DFT results

1. Hf2Ti3C4 (C2/m), (001) surface: DFT-r2SCAN work function 3.31 eV
2. Cu3 Ti1 Zn1(001) surface (Cmcm): DFT-r2SCAN work function 4.47 eV
3. Cs4 O1(101) surface (I4₁/amd): r²SCAN+rVV10 work function 1.79 eV
4. B1 Ge3 Ta5(213̄0) surface (P6₃/mcm): DFT-r2SCAN work function 4.53 eV
5. Ni3Sn-type La₃Al(303̄1) surface: DFT-r2SCAN work function 2.92 eV
6. Ta6Nb5 (C2/m), (10-1) surface: r²SCAN+rVV10 work function 4.40 eV
7. C4 Nb2 Ti3(312̄) surface (C2/m): DFT-r2SCAN work function 3.99 eV
8. N5 Y4 Zr1(101) surface (C2/m): DFT-r2SCAN work function 1.85 eV